Computed values

At the PET-OMAD-S (machine-learned potential) level, PbS₄W (I4₁/a) shows a lowest ω_opt(Γ) (< 0 if imaginary) of 32.35 cm⁻¹.

At the r2SCAN level, matlockite (ClFPb) (P4/nmm) shows a lowest ω_opt(Γ) (< 0 if imaginary) of 45.46 cm⁻¹.

According to PET-OMat-S (machine-learned potential), hexagonal diamond Sn (P63/mmc) (-3% biaxial strain in the (11-20) plane, other dimensions held) has a lowest ω_opt(Γ) (< 0 if imaginary) of 23.07 cm⁻¹.

At the SevenNet-l3i5 (machine-learned potential) level, a freestanding sheet of indium(II) sulfide (InS) shows a lowest ω_opt(Γ) (< 0 if imaginary) of 35.33 cm⁻¹.

According to MACE-MPA-0 (machine-learned potential), Cd₅SSe₆Zn₂ (R3m) has a lowest ω_opt(Γ) (< 0 if imaginary) of 19.58 cm⁻¹.

At the PBEsol level, Si₂TaTi (Cmmm) (-2% biaxial strain parallel to (001)) shows a lowest ω_opt(Γ) (< 0 if imaginary) of 21.39 cm⁻¹.

According to SevenNet-0 (machine-learned potential), MgCdZn2Se4 (Cm) has a lowest ω_opt(Γ) (< 0 if imaginary) of 43.68 cm⁻¹.

According to PBE, Li3LaPBi (P3m1) has a lowest ω_opt(Γ) (< 0 if imaginary) of 75.57 cm⁻¹.

According to PET-MAD-S 1.6 (machine-learned potential), ordered Ba₀.₅Sr₀.₅In₃ (Fm3̄m) has a lowest ω_opt(Γ) (< 0 if imaginary) of -37.60 cm⁻¹.

At the SevenNet-0+D3(BJ) (machine-learned potential) level, Cd₂MnTe₄Zn (Cm) shows a lowest ω_opt(Γ) (< 0 if imaginary) of 28.08 cm⁻¹.

According to PBEsol, Ag₂AsBiK₄ (Amm2) has a lowest ω_opt(Γ) (< 0 if imaginary) of 51.34 cm⁻¹.

According to PBEsol, B2 ruthenium monoaluminide (-1% biaxial strain parallel to (111)) has a lowest ω_opt(Γ) (< 0 if imaginary) of 314.8 cm⁻¹.

According to SevenNet-l3i5 (machine-learned potential), CoFe₅Mn (Cm) has a lowest ω_opt(Γ) (< 0 if imaginary) of 130.8 cm⁻¹.

At the LDA level, AsBrZn₂ (R3m) ([0001], [11̄00] shear strain component = +0.75%) shows a lowest ω_opt(Γ) (< 0 if imaginary) of 39.83 cm⁻¹.

According to r2SCAN, GaAl5N3As3 (P3m1) has a lowest ω_opt(Γ) (< 0 if imaginary) of 49.93 cm⁻¹.

At the SevenNet-0+D3(BJ) (machine-learned potential) level, Mg2Cd2Se3Te (P3m1) (+3.6% biaxial strain in the (0001) plane) shows a lowest ω_opt(Γ) (< 0 if imaginary) of 29.13 cm⁻¹.